Simulation summary

## MoFe4Pt (F-43m)
r2SCAN meta-GGA results
electrons per atom (filled shells, Mo 4d): 5.3
band centre from the Fermi level (filled shells, Mo 4d): -2.83 eV
electrons per atom (filled shells, Fe 3d): 6.8
band centre from the Fermi level (filled shells, Fe 3d): -2.69 eV
electrons per atom (filled shells, Pt 5d): 9.0
band centre from the Fermi level (filled shells, Pt 5d): -3.86 eV

## Li2SnP2O7 (No. 2)
r2SCAN meta-GGA results
electrons per atom (filled shells, Sn 5s): 1.8
band centre from the valence band top (filled shells, Sn 5s): -3.16 eV
electrons per atom (filled shells, Sn 5p): 1.0
band centre from the valence band top (filled shells, Sn 5p): -3.73 eV
electrons per atom (filled shells, P 3p): 1.1
band centre from the valence band top (filled shells, P 3p): -5.94 eV

## La3NiSiS7 (No. 1)
r2SCAN meta-GGA results
electrons per atom (filled shells, S 3p): 4.7
band centre from the valence band top (filled shells, S 3p): -3.24 eV

## BaY2In2 (No. 127)
r2SCAN meta-GGA results
electrons per atom (filled shells, Ba 5p): 5.9
band centre from the Fermi level (filled shells, Ba 5p): -14.57 eV
electrons per atom (filled shells, Y 4d): 2.1
band centre from the Fermi level (filled shells, Y 4d): -1.61 eV
electrons per atom (filled shells, In 5s): 1.3
band centre from the Fermi level (filled shells, In 5s): -5.55 eV

## ScGaF6 (No. 225)
r2SCAN meta-GGA results
electrons per atom (filled shells, Sc 3d): 1.0
band centre from the valence band top (filled shells, Sc 3d): -2.11 eV
electrons per atom (filled shells, Ga 4s): 0.4
band centre from the valence band top (filled shells, Ga 4s): -5.12 eV
electrons per atom (filled shells, Ga 4p): 0.5
band centre from the valence band top (filled shells, Ga 4p): -3.05 eV

## Ca2Sc2Sb2P (No. 139)
r2SCAN+rVV10 results
electrons per atom (filled shells, Sc 3d): 1.9
band centre from the Fermi level (filled shells, Sc 3d): -2.93 eV
electrons per atom (filled shells, Sb 5s): 1.7
band centre from the Fermi level (filled shells, Sb 5s): -9.81 eV
electrons per atom (filled shells, Sb 5p): 4.5
band centre from the Fermi level (filled shells, Sb 5p): -2.93 eV

## La2Y3Au2 (C2/m)
r2SCAN meta-GGA results
electrons per atom (filled shells, Au 5d): 9.5
band centre from the Fermi level (filled shells, Au 5d): -5.15 eV

## Cs2Pa3IrO12 (No. 12)
r2SCAN meta-GGA results
electrons per atom (filled shells, Ir 5d): 5.7
band centre from the valence band top (filled shells, Ir 5d): -5.69 eV
electrons per atom (filled shells, O 2p): 4.6
band centre from the valence band top (filled shells, O 2p): -2.27 eV

## Cu3ScTe3 (No. 148)
r2SCAN meta-GGA results
electrons per atom (filled shells, Sc 3d): 1.8
band centre from the valence band top (filled shells, Sc 3d): -2.85 eV
electrons per atom (filled shells, Cu 3d): 9.8
band centre from the valence band top (filled shells, Cu 3d): -2.83 eV
electrons per atom (filled shells, Te 5s): 1.8
band centre from the valence band top (filled shells, Te 5s): -12.15 eV

## Hf5TiC5 (C2/m)
r2SCAN meta-GGA results
electrons per atom (filled shells, Hf 5d): 2.8
electrons per atom (filled shells, Ti 3d): 2.6
band centre from the Fermi level (filled shells, Ti 3d): -2.84 eV
electrons per atom (filled shells, C 2p): 3.4
band centre from the Fermi level (filled shells, C 2p): -3.20 eV

## La3Ag2Ga (No. 123)
r2SCAN meta-GGA results
electrons per atom (filled shells, La 5d): 2.2
band centre from the Fermi level (filled shells, La 5d): -1.79 eV
electrons per atom (filled shells, La 4f): 0.1
band centre from the Fermi level (filled shells, La 4f): -1.36 eV
electrons per atom (filled shells, Ag 4d): 9.7
band centre from the Fermi level (filled shells, Ag 4d): -5.08 eV

## Ce2N2Te (No. 139)
r2SCAN meta-GGA results
electrons per atom (filled shells, Te 5s): 1.7
band centre from the valence band top (filled shells, Te 5s): -10.26 eV
electrons per atom (filled shells, Te 5p): 4.5
band centre from the valence band top (filled shells, Te 5p): -1.76 eV

## TaNbPt2Ga2 (No. 6)
r2SCAN meta-GGA results
electrons per atom (filled shells, Ta 5d): 3.8
band centre from the valence band top (filled shells, Ta 5d): -2.41 eV
electrons per atom (filled shells, Nb 4d): 4.1
band centre from the valence band top (filled shells, Nb 4d): -2.27 eV
electrons per atom (filled shells, Pt 5d): 8.7
band centre from the valence band top (filled shells, Pt 5d): -4.34 eV

## C16H39NaO6Si3 (No. 146)
r2SCAN+rVV10 results
electrons per atom (filled shells, H 1s): 0.6
band centre from the valence band top (filled shells, H 1s): -5.66 eV
electrons per atom (filled shells, Si 3p): 1.5
band centre from the valence band top (filled shells, Si 3p): -4.58 eV
electrons per atom (filled shells, C 2p): 3.2
band centre from the valence band top (filled shells, C 2p): -5.52 eV

## Sc6RhIn3 (P21/m)
r2SCAN meta-GGA results
electrons per atom (filled shells, Sc 3d): 1.8
band centre from the Fermi level (filled shells, Sc 3d): -1.61 eV
electrons per atom (filled shells, Rh 4d): 8.4
band centre from the Fermi level (filled shells, Rh 4d): -2.97 eV
electrons per atom (filled shells, In 5s): 1.2
band centre from the Fermi level (filled shells, In 5s): -6.00 eV

## TlNiInBr6 (P312)
r2SCAN+U+rVV10 results
electrons per atom (filled shells, Tl 6s): 2.0
band centre from the valence band top (filled shells, Tl 6s): -3.39 eV
electrons per atom (filled shells, Tl 6p): 0.8
electrons per atom (filled shells, Ni 3d): 8.3
band centre from the valence band top (filled shells, Ni 3d): -3.68 eV
electrons per atom (filled shells, In 5s): 0.9

## Mg2TiTa2N6 (No. 12)
r2SCAN meta-GGA results
electrons per atom (filled shells, Ti 3d): 2.2
band centre from the valence band top (filled shells, Ti 3d): -3.33 eV
electrons per atom (filled shells, Ta 5d): 2.6
band centre from the valence band top (filled shells, Ta 5d): -4.09 eV
electrons per atom (filled shells, N 2p): 4.3
band centre from the valence band top (filled shells, N 2p): -2.91 eV

## MgZn2MoN4 (No. 121)
r2SCAN meta-GGA results
electrons per atom (filled shells, Zn 3d): 9.9
band centre from the valence band top (filled shells, Zn 3d): -5.52 eV
electrons per atom (filled shells, Mo 4d): 3.8
band centre from the valence band top (filled shells, Mo 4d): -3.74 eV
electrons per atom (filled shells, N 2p): 4.5
band centre from the valence band top (filled shells, N 2p): -2.55 eV

## YPd2GaSi (No. 129)
r2SCAN meta-GGA results
electrons per atom (filled shells, Ga 4p): 2.2
band centre from the Fermi level (filled shells, Ga 4p): -3.07 eV
electrons per atom (filled shells, Si 3p): 2.9
band centre from the Fermi level (filled shells, Si 3p): -3.50 eV

## Zr3SnN (No. 63)
r2SCAN meta-GGA results
electrons per atom (filled shells, Zr 4d): 2.9
band centre from the Fermi level (filled shells, Zr 4d): -2.28 eV
electrons per atom (filled shells, Sn 5s): 1.3
band centre from the Fermi level (filled shells, Sn 5s): -8.23 eV
electrons per atom (filled shells, Sn 5p): 3.0
band centre from the Fermi level (filled shells, Sn 5p): -2.94 eV

## C12H16B2CaO6 (No. 2)
r2SCAN+rVV10 results
electrons per atom (filled shells, H 1s): 0.6
band centre from the valence band top (filled shells, H 1s): -5.44 eV
electrons per atom (filled shells, B 2p): 1.3
band centre from the valence band top (filled shells, B 2p): -5.23 eV
electrons per atom (filled shells, C 2p): 2.9
band centre from the valence band top (filled shells, C 2p): -3.63 eV

## MgCo5(P2O7)4 (P-1)
r2SCAN+U results
electrons per atom (filled shells, Co 3d): 6.9
band centre from the valence band top (filled shells, Co 3d): -4.77 eV
electrons per atom (filled shells, P 3p): 1.1
band centre from the valence band top (filled shells, P 3p): -6.21 eV
electrons per atom (filled shells, O 2p): 5.1
band centre from the valence band top (filled shells, O 2p): -3.83 eV

## ScHfZr2N (No. 123)
r2SCAN meta-GGA results
electrons per atom (filled shells, Sc 3d): 1.7
band centre from the Fermi level (filled shells, Sc 3d): -1.00 eV
electrons per atom (filled shells, Hf 5d): 2.8
band centre from the Fermi level (filled shells, Hf 5d): -1.84 eV
electrons per atom (filled shells, Zr 4d): 3.0
band centre from the Fermi level (filled shells, Zr 4d): -1.60 eV

## Y4CoPd (C2/c)
r2SCAN meta-GGA results
electrons per atom (filled shells, Y 4d): 2.0
band centre from the Fermi level (filled shells, Y 4d): -1.63 eV
electrons per atom (filled shells, Co 3d): 7.9
band centre from the Fermi level (filled shells, Co 3d): -1.94 eV
electrons per atom (filled shells, Pd 4d): 9.3
band centre from the Fermi level (filled shells, Pd 4d): -3.56 eV